Computed values

bare W(110), reaction LaCp3 → C15H14La* + H* (by C-H scission; LaCp3 = tris(cyclopentadienyl)lanthanum) at a full inhibitor layer of aniline (bound by aniline → C6H6N* + ½ H2; 2.7 per nm²), 1.48 nm² cell, gas at 10 Pa by transition-state theory on r2SCAN+rVV10 (remark: not checked against measurements; an unconfirmed saddle; the inhibitors move aside, over an unknown barrier; with estimated vibrations) -> Arrhenius activation energy at 250 °C, relative to the adsorbed state 1.31 eV, log10(ν / s⁻¹) of the reaction out of the adsorbed state at 250 °C 13.1, log10 k_fwd (k_fwd in s⁻¹, adsorbed reactant) at 250 °C 0.5, log10 of the reverse rate constant in s⁻¹ at 250 °C 5.3, log10 of the reactive sticking coefficient at 250 °C -5.7